Calculated properties

[SCAN] Ba2Ca2Sb2O (I4/mmm, #139): ΔHf = -1.83 eV per atom
[r2SCAN+U] Ni2Fe3AlO8 (Imma): ΔHf = -1.87 eV per atom
[r2SCAN+U] Ni2Rh2O5 (C2/m, #12): ΔHf = -1.00 eV per atom
[r2SCAN+rVV10] MoTe (P-1, #2): ΔHf = -0.12 eV per atom